{"formula": "MoReTe4", "sg": "P-6m2", "xc": "rVV10", "volume [Å³/atom]": 27}
{"formula": "YSc2N3", "sg": "C2/m", "case": "+1% biaxial strain in the (100) plane", "xc": "DFT (PBE)", "volume [Å³/atom]": 13}